Calculated properties

RPBE//r2SCAN+rVV10 run on hydroxylated α-Al2O3(1-102), with 4.1 terminal OH and 4.1 bridging OH per nm², after adsorbing 3.3 HF per nm², removal of one surface atom as H2O(g), 1.22 nm² cell (remark: not checked against measurements; an upper bound; the starting surface has a lower form) finished: ΔE_removal at the most favorable site found, with any ligands drawn from the surface = 0.99 eV
rev-vdW-DF2//r2SCAN+rVV10 run on 4H polytype SiC(11-20), adsorbed Br coverage 1.9 nm⁻² on the initially clean surface, removal of one surface atom as SiBr(g), 1.07 nm² surface cell (remark: not checked against measurements; an upper bound) finished: ΔE_removal at the most favorable site found, with any ligands drawn from the surface = 8.31 eV
RPBE//r2SCAN+rVV10 run on Ge(111), with one H on each top Ge atom, after replacing 2.4 H per nm² by Cl, removal of one surface atom as GeCl2(g), 1.25 nm² cell (remark: not checked against measurements; an upper bound) finished: ΔE_removal at the most favorable site found, with any ligands drawn from the surface = 2.95 eV
RPBE//r2SCAN+rVV10 run on Cl adsorbed on clean Rh(100), coverage 20.9 nm⁻², removal of one surface atom as RhCl3(g), 1.15 nm² surface cell (remark: not checked against measurements; a rebuilt layer, which a real surface needn't reach; an upper bound; r2SCAN+rVV10's magnetism here may be an artefact) finished: ΔE_removal at the most favorable site found, with any ligands drawn from the surface = 1.46 eV